First-principles data

## tetragonal VAgAl2 in P4/mmm
r2SCAN results
d ln μ/d ln V of the magnetic moment μ: 8.15
bulk modulus (K): 118 GPa

## ZnMnZrS4 in Imma
r2SCAN results
d ln μ/d ln V of the magnetic moment μ: 0.23
bulk modulus (K): 75.1 GPa

## triclinic MnTi5Te10 in P-1
r2SCAN+rVV10 results
d ln μ/d ln V of the magnetic moment μ: 2.01
bulk modulus (K): 35.8 GPa

## trigonal Ti3Au4Al2 in P-3m1
r2SCAN results
d ln μ/d ln V of the magnetic moment μ: 1.24
bulk modulus (K): 144 GPa

## Ti5Mn3 in P4/mmm
r2SCAN results
d ln μ/d ln V of the magnetic moment μ: 5.41
bulk modulus (K): 122 GPa

## monoclinic Sc12C5S in C2/m
r2SCAN results
d ln μ/d ln V of the magnetic moment μ: 0.69
bulk modulus (K): 81.7 GPa

## Mn2Co2GeSi in Pmc21
r2SCAN results
d ln μ/d ln V of the magnetic moment μ: 0.31
bulk modulus (K): 158 GPa

## tetragonal MnPd9Ga2 in P4/mmm
r2SCAN results
d ln μ/d ln V of the magnetic moment μ: 0.36
bulk modulus (K): 171 GPa